[r2SCAN+rVV10] MoTeS (R3m): me* (DOS) = 2.1 mₑ, effective density of states in the conduction band at room temperature = 7.4e+19 per cm³, energy difference between the first and second conduction bands = 0.83 eV, hole effective mass mh* = 0.98 mₑ, m*_DOS,h = 1.0 mₑ, effective density of states in the valence band at room temperature = 2.5e+19 per cm³
[DFT-r2SCAN] Ba2YbNbO6 (Fm-3m): me* (DOS) = 7.9 mₑ, effective density of states in the conduction band at room temperature = 5.6e+20 per cm³, E(next same-spin CB) − E(lowest CB) = 2.09 eV, exchange splitting between the conduction band minima of the two spin channels = 2.07 eV, hole effective mass mh* = 3.8 mₑ, m*_DOS,h = 4.0 mₑ
[r2SCAN+rVV10] WMoTe2Se2 (P3m1): me* (DOS) = 2.0 mₑ, effective density of states in the conduction band at room temperature = 7.3e+19 per cm³, energy difference between the first and second conduction bands = 0.25 eV, hole effective mass mh* = 1.2 mₑ, m*_DOS,h = 1.6 mₑ, effective density of states in the valence band at room temperature = 5.1e+19 per cm³
[r2SCAN+rVV10] K2PdBr5 (I4mm): me* (DOS) = 0.93 mₑ, effective density of states in the conduction band at room temperature = 2.3e+19 per cm³, E(next same-spin CB) − E(lowest CB) = 0.88 eV, hole effective mass mh* = 1.3 mₑ, m*_DOS,h = 2.0 mₑ, effective density of states in the valence band at room temperature = 6.9e+19 per cm³
[DFT-r2SCAN] Li3B7O12 (P-1): me* (DOS) = 0.74 mₑ, effective density of states in the conduction band at room temperature = 1.6e+19 per cm³, energy difference between the first and second conduction bands = 1.03 eV, hole effective mass mh* = 7.5 mₑ, m*_DOS,h = 8.1 mₑ, effective density of states in the valence band at room temperature = 5.7e+20 per cm³
[DFT-r2SCAN] Sc3O3(PO4) (R3m): me* (DOS) = 9.0 mₑ, effective density of states in the conduction band at room temperature = 6.8e+20 per cm³, energy difference between the first and second conduction bands = 0.25 eV, hole effective mass mh* = 3.3 mₑ, m*_DOS,h = 9.1 mₑ, effective density of states in the valence band at room temperature = 6.9e+20 per cm³
[r2SCAN+U] TlCeCu2F8 (I422): me* (DOS) = 4.9 mₑ, effective density of states in the conduction band at room temperature = 2.7e+20 per cm³, E(next same-spin CB) − E(lowest CB) = 0.04 eV, exchange splitting between the conduction band minima of the two spin channels = 2.39 eV, hole effective mass mh* = 18 mₑ, m*_DOS,h = 11 mₑ
[r2SCAN+rVV10] CsPbPdCl6 (C2): me* (DOS) = 9.0 mₑ, effective density of states in the conduction band at room temperature = 6.8e+20 per cm³, E(next same-spin CB) − E(lowest CB) = 0.27 eV, exchange splitting between the conduction band minima of the two spin channels = 0.03 eV, hole effective mass mh* = 23 mₑ, m*_DOS,h = 11 mₑ
[r2SCAN+rVV10] C7H3Cl2NO4 (P-1): me* (DOS) = 5.8 mₑ, effective density of states in the conduction band at room temperature = 3.5e+20 per cm³, energy difference between the first and second conduction bands = 0.01 eV, hole effective mass mh* = 2.7 mₑ, m*_DOS,h = 4.1 mₑ, effective density of states in the valence band at room temperature = 2.1e+20 per cm³
[r2SCAN+rVV10] Cd3GeCl8 (R-3m): me* (DOS) = 0.44 mₑ, effective density of states in the conduction band at room temperature = 7.3e+18 per cm³, energy difference between the first and second conduction bands = 0.61 eV, hole effective mass mh* = 2.8 mₑ, m*_DOS,h = 9.3 mₑ, effective density of states in the valence band at room temperature = 7.1e+20 per cm³
[r2SCAN+rVV10] Cs2YGaBr6 (P2_1/c): me* (DOS) = 1.2 mₑ, effective density of states in the conduction band at room temperature = 3.5e+19 per cm³, energy difference between the first and second conduction bands = 0.00 eV, hole effective mass mh* = 0.83 mₑ, m*_DOS,h = 1.5 mₑ, effective density of states in the valence band at room temperature = 4.7e+19 per cm³
[DFT-r2SCAN] Sr2(PO4)I (P2_1/c): me* (DOS) = 0.42 mₑ, effective density of states in the conduction band at room temperature = 6.8e+18 per cm³, energy difference between the first and second conduction bands = 0.80 eV, hole effective mass mh* = 1.7 mₑ, m*_DOS,h = 4.0 mₑ, effective density of states in the valence band at room temperature = 2e+20 per cm³